Computed values

## the reactant complex of the gas-phase reaction HfI4 + cyclo[OSiH2OSiH2OSiH2OSiH2] → Hf(OSiH2OSiH2OSiH2OSiH2I)I3, singlet; second reactant: a molecular model of a siloxane ring of four Si; surface modeled: silica
ωB97X-D3(BJ) results
Hf–I separation for the bond that undergoes scission in the reaction: 2.71 Å
bond order (Mayer) of the Hf–I bond broken on going from reactants to products: 1.11
Si–O separation for the bond that undergoes scission in the reaction: 1.70 Å
bond order (Mayer) of the Si–O bond broken on going from reactants to products: 0.84
distance between the Hf and O atoms that become bonded in the reaction: 2.31 Å
Hf-O Mayer bond order (bond formed by the reaction): 0.30

## reactant complex (RC) for HfI₄ + Si(NH₂)(OSiH₃)₃ → Hf(NH₂)I₃ + SiI(OSiH₃)₃ in the gas phase, singlet; second reactant: a molecular model of an amino group on oxide; surface modeled: silicon oxynitride
ωB97X-D3(BJ) results
Hf–I separation for the bond that undergoes scission in the reaction: 2.76 Å
bond order (Mayer) of the Hf–I bond broken on going from reactants to products: 1.05
Si–N separation for the bond that undergoes scission in the reaction: 1.75 Å
bond order (Mayer) of the Si–N bond broken on going from reactants to products: 1.09
distance between the Hf and N atoms that become bonded in the reaction: 2.38 Å
Hf-N Mayer bond order (bond formed by the reaction): 0.48

## pre-reactive complex of the abstraction HfI₄ + H → HfI₃ + HI in the gas phase, doublet state
ωB97X-D3(BJ) results
Hf–I separation for the bond that undergoes scission in the reaction: 2.73 Å
bond order (Mayer) of the Hf–I bond broken on going from reactants to products: 0.93
distance between the H and I atoms that become bonded in the reaction: 2.16 Å
H-I Mayer bond order (bond formed by the reaction): 0.31

## gas-phase TS connecting the reactants HfI₄ and Si(NH₂)₄ with the products Hf(NH₂)I₃ and SiI(NH₂)₃, singlet path; second reactant: a molecular model of an amino group; surface modeled: silicon nitride
ωB97X-D3(BJ) results
remark: another of the model's groups binds in the highest saddle, which may lie too low
breaking Hf–I bond length: 4.27 Å
Mayer bond order (MBO) of the Hf–I bond being broken: 0.09
breaking Si–N bond length: 1.78 Å
Mayer bond order (MBO) of the Si–N bond being broken: 0.95
distance between the Hf and N atoms of the bond being made: 2.27 Å
Mayer bond order of the incipient Hf···N bond: 0.60

## gas-phase reaction HfI4 + Si(OH)2(OSiH3)2 → Hf(OSi(OH)(OSiH3)2)I3 + HI, second reactant: a molecular model of a geminal silanol; surface modeled: silica
ωB97X-D3(BJ) results
r(Hf–I) of the reacting bond in the first reactant: 2.64 Å
Mayer bond order (MBO) of the reactive Hf–I bond in the first reactant: 1.26
q(Hf) (Hirshfeld, reactant 1): 0.39 e
d(H–O) of the reacting bond in the second reactant: 0.96 Å
Mayer bond order of the reacting H-O bond in the second reactant: 0.93

## first-order saddle point on the gas-phase potential energy surface for HfI₄ + cyclo[OSiH₂OSiH₂OSiH₂OSiH₂] → Hf(OSiH₂OSiH₂OSiH₂OSiH₂I)I₃, singlet path; second reactant: a molecular model of a siloxane ring of four Si; surface modeled: silica
ωB97X-D3(BJ) results
remark: another of the model's groups binds in the highest saddle, which may lie too low
breaking Hf–I bond length: 2.92 Å
Mayer bond order (MBO) of the Hf–I bond being broken: 0.54
breaking Si–O bond length: 1.83 Å
Mayer bond order (MBO) of the Si–O bond being broken: 0.71
distance between the Hf and O atoms of the bond being made: 2.17 Å
Mayer bond order of the incipient Hf···O bond: 0.47